Simulation summary

ordered Al$_{2.5}$In$_{0.5}$GaN$_{3}$As [Imm2] by DFT (PBEsol) -> density 4.688 g/cm³, mean distance to the nearest neighbour 2.001 Å, lattice constant a 6.659 Å, lattice constant b 6.954 Å, lattice constant c 9.533 Å, mean distance from In to its 3 nearest neighbours 2.226 Å
hexagonal FeSe(10$\bar{1}$0) slab, thickness t = 6.6 Å by DFT (PBE) -> computed band gap 0.00 eV
PdSeS [P2$_{1}$/c], Sb dopant on a S site, site fraction 1/8 by r2SCAN meta-GGA (remark: doubtful: it includes the strain energy of another functional's geometry) -> substitution energy 0.31 eV
SnVS$_{3}$Se [P2$_{1}$/m], 2D sheet, 2-layer-thick film by PBE+D3(BJ) -> work function 5.60 eV